DFT results

Calculations on BaSrAsI (R3m) ((11-20) biaxial strain, ε = +0.8%) with hybrid DFT (HSE06) yield a theoretical band gap of 2.07 eV.
With hybrid DFT (HSE06), we obtain for Nb2WCN2 (Amm2) a bulk modulus of 363 GPa.
With HISS+SOC, we obtain for Th2N2Se (P-3m1) (under uniaxial strain of -2% in the [1-100] direction) a theoretical band gap of 2.70 eV.
Calculations on SrCaS6 (P-4) with DFT (PBEsol) (remark: without LO-TO splitting) yield a top optical phonon of 449 cm-1.
In the lab, ZrTe3 (P21/m) shows a band gap of 0 eV (monoclinic, a metal, no gap). Calculations on ZrTe3 (zirconium tritelluride) (P2_1/m) with LDA (VWN) yield a theoretical band gap of 0.00 eV.
With hybrid DFT (HSE06), we obtain for In2Ga2PAs3 (P3m1) (P = 6 GPa) a theoretical band gap of 0.85 eV.
Calculations on L12 TaRh3 (under uniaxial strain of -1.2% in the [001] direction) with hybrid DFT (HSE06) yield a density of states within about 0.2 eV of the Fermi level of 0.334 states/eV per atom, a mean Fermi velocity of 7.017 10⁵ m/s, an energy relative to the unstrained cell of 2.427 meV/atom and a uniaxial stress, positive in tension of -4.347 GPa.
With DFT (PBEsol), we obtain for Y6WO12 (R-3) ((11-20) biaxial strain, ε = -1.5%) a static permittivity of 21.9.